Calculated properties

r2SCAN+U run on Na2WF6 (P42/mnm) finished: EFG tensor eigenvalue Vzz for Na = 0.70 ×10²¹ V/m², sodium electric field gradient (EFG) asymmetry parameter = 0.45, Na quadrupolar coupling magnitude = 1.77 MHz, highest Na NQR frequency = 0.914 MHz, EFG tensor eigenvalue Vzz for W = -27.3 ×10²¹ V/m², tungsten electric field gradient (EFG) asymmetry parameter = 0.01